First-principles data

| Formula | Case | Functional | Remark | Result |
|---|---|---|---|---|
| clean TiN(100) surface | reaction Mn(EtCp)2 → Mn(EtCp)* + EtCp* (Mn(EtCp)2 = bis(ethylcyclopentadienyl)manganese), lateral cell area 1.16 nm², under 10 Pa of gas | transition-state theory on r2SCAN+rVV10 | this method missed its lab check on sticking probabilities; a higher saddle may lie on the way; a lower path may exist; a structure isn't fully relaxed; crowded by its periodic images; the adsorbed molecule has a nearly broken bond; the gas's spin state is unsure; the product can fall back, so it assumes a further step that takes 1 s | log10 of the site-normalised net rate (s⁻¹) at 150 °C, parallel reactions not considered 4.2; log10 of the site-normalised net rate (s⁻¹) at 250 °C, parallel reactions not considered 4.2; log10 of the site-normalised net rate (s⁻¹) at 350 °C, parallel reactions not considered 3.6; log10 of the site-normalised net rate (s⁻¹) at 450 °C, parallel reactions not considered 1.0 |
| amorphous SiO2 with 4.1 OH per 100 Å² of surface | reaction O-H* + Ru(EtCp)2 → O-Ru(EtCp)* + EtCpH (Ru(EtCp)2 = bis(ethylcyclopentadienyl)ruthenium) at a full inhibitor layer of tris(dimethylamino)(methyl)silane (bound by SiMe(NMe2)3 + H* → SiC5H15N2* + C2H7N; 1.4 per nm²), lateral cell area 1.45 nm², under 10 Pa of gas | transition-state theory on rev-vdW-DF2//r2SCAN+rVV10 | not checked against measurements; one patch of a glass that a learned potential made; the slab has a lower form; with estimated vibrations | log10 of the site-normalised net rate (s⁻¹) at 150 °C, parallel reactions not considered -24.5; log10 of the site-normalised net rate (s⁻¹) at 250 °C, parallel reactions not considered -20.5 |